{"compound": "CSe₁₅O₃₂", "space_group": "Cm", "method": "HSE06+D3", "total magnetic moment per atom [Bohr magnetons per atom]": 0.0}
{"compound": "ordered Mg₀.₈Zn₀.₂S", "space_group": "I4̄", "method": "DFT-r2SCAN", "total magnetic moment per atom [Bohr magnetons per atom]": 0.0}
{"compound": "CsDyMo₂O₈", "space_group": "P2/c", "method": "DFT-r2SCAN", "remark": "4f moments left out", "total magnetic moment per atom [Bohr magnetons per atom]": 0.0}
{"compound": "Hf6Zr3N", "space_group": "Cmc21", "method": "DFT-r2SCAN", "total magnetic moment per atom [Bohr magnetons per atom]": 0.0}
{"compound": "Pb2Ti3O8", "space_group": "C2/m", "method": "HSE06+D3", "total magnetic moment per atom [Bohr magnetons per atom]": 0.0}
{"compound": "V₅Sb₄", "space_group": "I4/m", "method": "DFT-r2SCAN", "total magnetic moment per atom [Bohr magnetons per atom]": 0.6}
{"compound": "cuprite (dicopper oxide)", "method": "DFT-HSE06", "total magnetic moment per atom [Bohr magnetons per atom]": 0.0}
{"compound": "CdSnAsP", "space_group": "Cc", "method": "r²SCAN+rVV10", "total magnetic moment per atom [Bohr magnetons per atom]": 0.0}